DFT results

| formula | space group | theory | heat of formation [eV per atom] |
|---|---|---|---|
| BaHfAs2 | #194 | RPA@r2SCAN | -1.17 |